Simulation summary

We ran DFT (LDA) on a sheet of NiGaS$_2$Br$_2$ and found that its net moment is 0.00 μB/atom.
When Va$_\text{Se}^{0}$ in 1T-titanium diselenide (-3.6% biaxial (0001) strain, 27-atom supercell, Ti-rich conditions) is calculated with PBE+D3(BJ), the defect formation energy is 0.87 eV.
We ran r²SCAN+D4 on a neutral In vacancy in RbAu4In2 (I4/mcm) (28-atom cell) and found that its density of states within about 0.4 eV of the Fermi level is 0.301 states/eV per atom.
We ran DFT-PBE on Nb substituting for Ti in TiCoPt2Al2 (Amm2) (1 in 6) and found that its substitution energy is 0.97 eV.
We ran DFT-PBEsol on the (11$\bar{2}$0) Sn$_2$SiGe$_3$ surface (P3m1, #156) (film thickness: 4.2 Å, termination: H) and found that its distance between the film's outermost nuclei other than H is 2.194 Å and its shortest distance between two atoms other than H is 2.392 Å.
When a neutral Si vacancy in SiO2 (I4/mcm) (24-atom cell) is calculated with rev-vdW-DF2, the calculated widest gap near the Fermi level is 4.061 eV and the calculated gap between filled and empty levels is 0.159 eV. Experimentally, undoped SiO2 (amorphous, fused silica) has a band gap of 9.0 eV (298 K).
When Va$_\text{Se}^{0}$ (next to 3 In) in InGa$_3$Se$_2$S$_2$ (P3m1, #156) (32-atom host supercell) is calculated with HSE06@PBE, the calculated widest gap near the Fermi level is 1.187 eV and the calculated gap between filled and empty levels is 1.187 eV.
We ran DFT-PBEsol on the (100) surface of Ag3Al (Pmmn) (9.2 Å film) and found that its work function is 4.72 eV.
We ran hybrid DFT (HSE06) on the (11$\bar{2}$0) ordered Li$_2$S$_{0.5}$Se$_{0.5}$ surface (R$\bar{3}$m, #166) (10.4-Å-thick slab) and found that its ionization energy is 5.93 eV.
When the neutral Va_Mg defect (3-fold site) in Mg2AsBr (R3m) (28-atom cell) is calculated with HSE06+D3(BJ) (remark: doubtful: the moment doesn't fit the electron count, so bands are partly filled on this k-mesh), the net spin moment of the cell is 0.503 μB and the largest spin moment on one atom is 0.069 μB.
When the (100) Co$_6$Pd surface (C2/m, #12) (11.7-Å-thick slab) is calculated with PW91, the density of states within about 0.2 eV of the Fermi level is 1.153 states/eV per atom, the spin polarisation near the Fermi level is -77.00 % and the largest spin moment on one atom is 2.028 μB.
We ran DFT-PBEsol on Co3Ru (P63/mmc) and found that its density of states within about 0.2 eV of the Fermi level is 1.366 states/eV per atom, its spin polarisation near the Fermi level is 24.55 % and its largest spin moment on one atom is 1.053 μB.
When a neutral Ga-on-In antisite (site 2 of 2) in ScIn2GaO6 (R3) (40-atom cell) is calculated with hybrid DFT (HSE06), the calculated widest gap near the Fermi level is 3.701 eV and the calculated gap between filled and empty levels is 3.701 eV.
When AlN (aluminum nitride) is calculated with DFT (LDA), the energy of formation is -1.74 eV/atom. In experiments on it, the formation enthalpy is -76.5 kcal/mol, or -1.66 eV/atom (298 K).
When Ti$_2$HfCN$_2$ (I4/mmm, #139) is calculated with DFT-PBE, the density of states within about 0.2 eV of the Fermi level is 0.380 states/eV per atom.
We ran PBE+D3(BJ) on Va$_\text{S}^{0}$ in CdHgSTe (P3m1, #156) (relative to the pure elements, supercell of 36 atoms) (remark: doubtful: it includes the strain energy of another functional's geometry) and found that its defect formation energy is 2.19 eV.